Simulation summary

r²SCAN gives substitutional C on the N site in aluminium nitride (AlN) (electrically neutral, paramagnetic with 1 unpaired e⁻) an off-centre shift of carbon relative to the lattice site of 0.07 Å.

r²SCAN gives substitutional C on the Sn site in rutile stannic oxide [P4_2/mnm, no. 136] (neutral charge state, relaxed off-site C, interstitial-vacancy-like configuration) an off-centre shift of carbon relative to the lattice site of 1.23 Å.

r²SCAN gives substitutional C on the Mg site in magnesia (MgO) (net charge -2 e, 2 unpaired e⁻, C relaxed off-site as in an interstitial-vacancy complex) an off-centre shift of carbon relative to the lattice site of 1.50 Å.

r²SCAN gives substitutional C on the N site in zinc-blende boron nitride (charge state -1) an off-centre shift of carbon relative to the lattice site of 0.00 Å.